Computed values

- tetragonal CoGe<sub>2</sub> in #139: GGA-PBEsol aggregate compressional wave velocity V<sub>P</sub> 4.639 km s⁻¹, polycrystalline transverse sound velocity 1.940 km s⁻¹, elastic Debye temperature θ<sub>D</sub> 272.6 K
- Ta5Mn4Ir in P4/mmm: HSE average DOS within approximately ±0.2 eV of the Fermi level 0.380 states/eV per atom
- monoclinic C<sub>6</sub>HCl<sub>2</sub>N<sub>3</sub>O<sub>6</sub> in #5, at 1.5 GPa: G0W0+BSE lowest direct exciton binding energy 3.217 eV, first bright exciton energy E<sub>X</sub> 4.044 eV
- trigonal Hf<sub>4</sub>PbSe<sub>8</sub>Te<sub>2</sub> in #156: r²SCAN+rVV10 average DOS within approximately ±0.4 eV of the Fermi level 0.128 states/eV per atom
- Ge2Si in P-62m: r²SCAN average DOS within approximately ±0.2 eV of the Fermi level 0.416 states/eV per atom
- cubic La<sub>2</sub>Si<sub>2</sub>O<sub>7</sub> in #227: HSE06+BSE refractive index at λ = 589 nm from the Bethe–Salpeter equation 2.048 [lab value: La2Si2O7 (phase not stated): refractive index 1.752 (at 589 nm, least principal value)]
- hexagonal V<sub>6</sub>CuTeSe in #174, on the lattice of Ti6CuTeSe: PBEsol+DMFT computed E<sub>gap</sub> 0.00 eV
- Ag4In4Se5S3 in P1, -2% biaxial strain in the (001) plane: LDA computed E<sub>gap</sub> 0.23 eV
- trigonal LuHBrI in #156: r²SCAN+D3(BJ) computed E<sub>gap</sub> 3.50 eV
- triclinic C<sub>3</sub>Te<sub>8</sub> in #2, at 1 GPa: HISS+SOC computed direct gap E<sub>g</sub>,dir 0.954 eV
- CsAlS2 in R-3m: WC (remark: doubtful: it includes the strain energy of another functional's geometry) heat of formation -1.30 eV atom⁻¹
- trigonal Cd<sub>5</sub>ZnSSe<sub>5</sub> in #156, -3% biaxial strain in the (0001) plane, other dimensions held: HSE (remark: doubtful: two programs disagree under PBEsol) strain energy per atom 20.45 meV/atom
- triclinic CaLaMg<sub>4</sub>Cu<sub>4</sub> in #2, on the lattice of CaScMg4Cu4: HSE average DOS within approximately ±0.2 eV of the Fermi level 0.412 states/eV per atom
- orthorhombic Cd<sub>3</sub>HgSeS<sub>3</sub> in #38: HSE a-axis lattice constant 4.219 angstrom, unit-cell parameter b 8.438 angstrom, unit-cell edge length c 11.92 angstrom, crystal density 5.579 g/cm³, mean nearest-neighbour distance 2.571 angstrom
- calcium ferrite-type CaAl<sub>2</sub>O<sub>4</sub>, at 16 GPa: HSE06+BSE refractive index at λ = 589 nm from the Bethe–Salpeter equation 1.875 [lab value: CaAl2O4 (P21/c) at ambient pressure: refractive index 1.643 (at 589 nm)]
- tetragonal SrRu<sub>2</sub>SiP in #107: TASK computed E<sub>gap</sub> 0.00 eV
- tetragonal Na<sub>6</sub>PNbS<sub>8</sub> in #115: r²SCAN average volume per atom 39.9 Å3/atom
- AlGa4NP4 in R3m, -1.5% biaxial strain in the (0001) plane: AM05 (remark: doubtful: the gap is so narrow that the bands may be crossed or inverted) computed E<sub>gap</sub> 0.07 eV
- cubic Rb<sub>2</sub>SeI<sub>6</sub> in #225: SCAN average volume per atom 41.6 Å3/atom
- rhombohedral Ni<sub>3</sub>ZnO<sub>7</sub> in #148, +2% biaxial strain in the (0001) plane: revTPSS computed E<sub>gap</sub> 0.95 eV
- orthorhombic Y<sub>2</sub>ScGaN<sub>4</sub> in #47: r²SCAN+rVV10 harmonic average of the effective mass of holes over crystal directions 0.362 m_e
- orthorhombic PdRh<sub>3</sub>Ni<sub>4</sub>As<sub>2</sub>P<sub>2</sub> in #25: r²SCAN crystal density 9.401 g/cm³, mean nearest-neighbour distance 2.288 angstrom
- orthorhombic Nb<sub>5</sub>B<sub>6</sub> in #65, +0.5% biaxial strain in the (001) plane: r²SCAN average DOS within approximately ±0.4 eV of the Fermi level 0.274 states/eV per atom, strain energy per atom 0.933 meV/atom, avg. in-plane stress (+ = tension) 2.848 GPa
- orthorhombic Y<sub>3</sub>NbO<sub>7</sub> in #63: r²SCAN computed direct gap E<sub>g</sub>,dir 3.422 eV
- tetragonal Li<sub>3</sub>PuO<sub>4</sub> in #139: GGA-PBEsol crystal density 6.798 g/cm³, mean nearest-neighbour distance 2.055 angstrom, a-axis lattice constant 4.391 angstrom, unit-cell edge length c 8.333 angstrom, average of the 6 shortest interatomic distances from the Pu site 2.121 angstrom [lab value: Li3PuO4 (tetragonal): density 6.45 g/cm³]
- Zn2V3MnO8 in R-3m: HSE computed E<sub>gap</sub> 0.00 eV
- tetragonal Rb<sub>2</sub>SBr<sub>4</sub> in #139, +3% shear strain between [100] and [001]: r²SCAN (remark: doubtful: two programs disagree under PBEsol) harmonic average of the effective mass of holes over crystal directions 6.672 m_e
- trigonal IrCu<sub>4</sub>Ag in #156, +2% uniaxial strain along [11-20]: r²SCAN strain averaged over the two transverse directions -0.759 %
- tetragonal AuGaS<sub>2</sub> in #122: TASK computed E<sub>gap</sub> 0.95 eV
- rhombohedral MgTi<sub>2</sub>Pt<sub>4</sub>Zn in #166: HSE (remark: doubtful: it includes the strain energy of another functional's geometry) heat of formation -0.93 eV atom⁻¹
- rhombohedral ZrSe<sub>2</sub> in #166: rev-vdW-DF2 C<sub>44</sub> 3.20 GPa, Poisson's ratio ν<sub>H</sub> in the Hill approximation 0.294
- Nb5Mo in P4/mmm: r²SCAN a-axis lattice constant 3.262 angstrom, unit-cell edge length c 9.881 angstrom, crystal density 8.852 g/cm³, mean nearest-neighbour distance 2.814 angstrom, shortest center-to-vertex distance in the Mo coordination polyhedron 2.793 angstrom, longest Mo–neighbour distance in the first coordination sphere 2.793 angstrom